First-principles data

Task: estimate the r2SCAN result for tetragonal AgIn2Ga9 [No. 123].
Answer: Ag 4d PDOS at EF (states/eV/Ag atom) 0.079, In 5s PDOS at EF (states/eV/In atom) 0.11, In 5p PDOS at EF (states/eV/In atom) 0.32, Ga 4s PDOS at EF (states/eV/Ga atom) 0.10 and Ga 4p PDOS at EF (states/eV/Ga atom) 0.29

Q: What does r2SCAN give for orthorhombic Ag14ZnSb [No. 38]?
A: The Ag 4d PDOS at EF (states/eV/Ag atom) is 0.035, the Zn 3d PDOS at EF (states/eV/Zn atom) is 0.005, the Sb 5s PDOS at EF (states/eV/Sb atom) is 0.052 and the Sb 5p PDOS at EF (states/eV/Sb atom) is 0.43.

Task: estimate the r2SCAN result for LaMn2Ge2 [I4/mmm].
Answer: La 5d PDOS at EF (states/eV/La atom) 0.62, La 4f PDOS at EF (states/eV/La atom) 0.065, Mn 3d PDOS at EF (states/eV/Mn atom) 0.41, Ge 4s PDOS at EF (states/eV/Ge atom) 0.027 and Ge 4p PDOS at EF (states/eV/Ge atom) 0.18

Task: estimate the r2SCAN result for orthorhombic Y4Pd3Cu [No. 25].
Answer: Y 4d PDOS at EF (states/eV/Y atom) 0.84, Pd 4d PDOS at EF (states/eV/Pd atom) 0.10 and Cu 3d PDOS at EF (states/eV/Cu atom) 0.062

Task: estimate the r2SCAN+rVV10 result for monoclinic Ti2SbSe6 [No. 12].
Answer: Ti 3d PDOS at EF (states/eV/Ti atom) 0.40, Sb 5s PDOS at EF (states/eV/Sb atom) 0.27, Sb 5p PDOS at EF (states/eV/Sb atom) 0.023 and Se 4p PDOS at EF (states/eV/Se atom) 0.17

Q: What does r2SCAN give for BaMg3Ir [Pm-3m]?
A: The Ba 5d PDOS at EF (states/eV/Ba atom) is 1.12 and the Ir 5d PDOS at EF (states/eV/Ir atom) is 0.19.

Q: What does r2SCAN give for orthorhombic ScMgNi [No. 63]?
A: The Sc 3d PDOS at EF (states/eV/Sc atom) is 0.77 and the Ni 3d PDOS at EF (states/eV/Ni atom) is 0.37.

Q: What does r2SCAN give for Pd4Zn3In [R-3m]?
A: The Pd 4d PDOS at EF (states/eV/Pd atom) is 0.27, the Zn 3d PDOS at EF (states/eV/Zn atom) is 0.008, the In 5s PDOS at EF (states/eV/In atom) is 0.082 and the In 5p PDOS at EF (states/eV/In atom) is 0.67.

Q: What does r2SCAN give for hexagonal InNb3S6 [No. 193]?
A: The In 5s PDOS at EF (states/eV/In atom) is 0.55, the In 5p PDOS at EF (states/eV/In atom) is 0.026, the Nb 4d PDOS at EF (states/eV/Nb atom) is 0.77 and the S 3p PDOS at EF (states/eV/S atom) is 0.077.

Task: estimate the r2SCAN+rVV10 result for La2MgAs2 [P4/mbm].
Answer: La 5d PDOS at EF (states/eV/La atom) 0.17, La 4f PDOS at EF (states/eV/La atom) 0.027, As 4s PDOS at EF (states/eV/As atom) 0.001 and As 4p PDOS at EF (states/eV/As atom) 0.054

Task: estimate the r2SCAN+rVV10 result for tetragonal Ba2Sb [No. 139].
Answer: Ba 5d PDOS at EF (states/eV/Ba atom) 0.56, Sb 5s PDOS at EF (states/eV/Sb atom) 0.007 and Sb 5p PDOS at EF (states/eV/Sb atom) 0.043

Task: estimate the r2SCAN result for Ba2AgRhO6 [I4/m].
Answer: Ag 4d PDOS at EF (states/eV/Ag atom) 0.50, Ba 5d PDOS at EF (states/eV/Ba atom) 0.011, Rh 4d PDOS at EF (states/eV/Rh atom) 0.23 and O 2p PDOS at EF (states/eV/O atom) 0.18